First-principles data

With r2SCAN on r2SCAN+rVV10 geometries, we obtain for a polar o-phase (Pca21) HfO₂ (111) film with 6 layers of metal ions and vacuum on both sides (polar axis c, with 1 × (OH⁻ added on the positive face and H⁺ added on the negative face), doped with 2 Al for Hf and 1 O vacancy per 45 Å² cell, dopants in the outermost cation layer at the polarization's negative face) (remark: not checked against measurements; includes a lasting rearrangement of the host; sensitive to the arrangement of H) a change on doping in the vacuum-level step (polarization's positive face minus polarization's negative face) of -0.95 eV.